When hexagonal AuSrAs (P-6m2, no. 187) is calculated with DFT-HSE06, the density of states within about 0.2 eV of the Fermi level is 0.026 states/eV per atom.

We ran DFT (LDA) on cubic CuTi3 (Pm-3m, no. 221) (-0.5% biaxial strain parallel to (110)) and found that its density of states within about 0.2 eV of the Fermi level is 1.644 states/eV per atom, its mean Fermi velocity is 1.712 10⁵ m/s, its energy relative to the unstrained cell is 0.086 meV/atom and its mean in-plane stress, positive in tension is -0.374 GPa.

We ran HSEsol on tetragonal SnAu5Mg (P4/mmm, no. 123) and found that its density of states within about 0.2 eV of the Fermi level is 0.321 states/eV per atom.

When orthorhombic GaAg4Y (Cmmm, no. 65) is calculated with DFT-HSE06, the density of states within about 0.2 eV of the Fermi level is 0.339 states/eV per atom.